| formula | space group | system | theory | electronic DOS in a window of about ±0.4 eV centered on the Fermi energy [states/eV per atom] |
|---|---|---|---|---|
| In5AlN5As | P1 | neutral oxygen at an interstitial site, cell size N_atoms = 24 | HSE06 | 0.046 |